At the r2SCAN level, the Ca-Pt-Au compound CaPtAu in Imma shows an elastic constant (C44) of 64.5 GPa, an elastic constant (C55) of 60.9 GPa and an elastic constant (C66) of 35.3 GPa. At the r2SCAN+U level, cobalt nickel cyclotetraphosphate (NiCoP4O12) in C2/c shows a shear modulus of 41.7 GPa, a Young's modulus of 105 GPa, a Poisson ratio of 0.26, a density of 3.41 g/cm³, a hydrostatic bulk modulus of 69.8 GPa and a universal anisotropy index of 0.63. At the r2SCAN+rVV10 level, lanthanum zirconium nitride (La4ZrN4) in R-3m shows an energy of formation of -1.48 eV per atom. According to r2SCAN+rVV10, rubidium lead neptunium chloride (RbPb2NpCl8) in Pmmm has a sizes of spin moments (with spin-orbit coupling, Np) of 3.62 μB and a net spin moment (with spin-orbit coupling) of 3.88 μB per formula unit.